DFT results

Compound & Symmetry & Case & Functional & Calculated energy band gap [eV] & expt. \\
\hline
hexagonal Sc3CuZn3Si2 (scandium copper zinc silicide) & #189 & (10-10) slab, slab thickness = 11.1 Å & r2SCAN+D3(BJ) & 0.00 & - \\
rock-salt AlP & Fm-3m & - & HSEsol & 0.00 & AlP (F-43m): band gap = 2.45 eV (300 K, indirect) \\
rhombohedral Ta3TiC4 (tantalum titanium carbide) & #166 & (11-20) slab, slab thickness = 4.7 Å & r2SCAN & 0.00 & - \\
hexagonal Zr3NiIrPdAl3 & #174 & - & LAK & 0.00 & - \\
L21 Zr2TiAl & - & (110) slab, slab thickness = 9.5 Å & LDA & 0.00 & - \\
BaEuH2Cl2 & Imma & - & vdW-DF2 & 0.56 & - \\
triclinic ordered Zn1.5Cd0.5As2O7 & #1 & - & HSE06 & 3.88 & - \\
Sc4NiCu3 & P4/mmm & - & HSE06 & 0.00 & - \\
triclinic AuCoF6 (gold cobalt fluoride) & #2 & - & r2SCAN+rVV10 & 1.10 & - \\
Nb3CrAl2C2 & P3m1 & - & PBEsol+DMFT & 0.00 & - \\
monoclinic KAsF6 & #12 & (001) slab, slab thickness = 4.2 Å & HSE06 & 8.63 & - \\
wolframite InTaO4 & - & (001) slab, slab thickness = 7.8 Å & HSEsol & 4.22 & - \\
monoclinic Ba2HgAsSb & #11 & (010) slab, slab thickness = 9.4 Å & PBEsol & 0.78 & - \\
InAl2C & C2/m & - & PBEsol & 0.00 & - \\
trigonal Sn2PtSe6 (tin platinum selenide) & #162 & - & HSE12 & 1.74 & - \\
TaRh5Ga4 & P4/mmm & (110) surface, 4.1 Å film & PBEsol & 0.00 & - \\